Calculated properties

With PET-MAD-S 1.6 (machine-learned potential), we obtain for the (100) facet of As2 Nb1 in C2/m, No. 12 (4.1-Å-thick slab) a surface energy of 1.10 J/m².

Calculations on Mo3 Te8 W1 in Pmm2, No. 25 with HSE06@PBE yield a calculated maximum gap around the Fermi energy of 1.142 eV and a calculated energy gap between occupied and unoccupied states of 1.142 eV.